6H-SiC (space group #186) by r2SCAN+D4 -> total energy with respect to the P3m1 structure -0.25 meV/atom